Computed values

MgAlCrS4 (Imma) by r2SCAN+rVV10 (remark: without scattering by spins) → r2SCAN-BTE κ_l ∥ a at room temperature 13.93 W/m·K, κ_lat,b (300 K, BTE, r2SCAN) 16.75 W/m·K, lattice contribution to the c-axis thermal conductivity at room temperature from Boltzmann transport theory at the r2SCAN level 15.00 W/m·K, average LTC at room temperature excluding isotope scattering, from r2SCAN Boltzmann transport calculations 15.41 W/m·K, κ_L along the highest-κ direction at room temperature (r2SCAN, BTE) 16.75 W/m·K
LaGaSe2 (Pm) by r²SCAN → r2SCAN-BTE κ_l ∥ a at room temperature 3.04 W/m·K, κ_lat,b (300 K, BTE, r2SCAN) 3.05 W/m·K, lattice contribution to the c-axis thermal conductivity at room temperature from Boltzmann transport theory at the r2SCAN level 3.56 W/m·K, MFP below which phonons contribute 50% of κ_lat at room temperature (r²SCAN, BTE) 25.2 nm, average LTC at room temperature excluding isotope scattering, from r2SCAN Boltzmann transport calculations 3.21 W/m·K, r2SCAN BTE 4ph share of heat-carrying phonon scattering at room temperature 5.8 %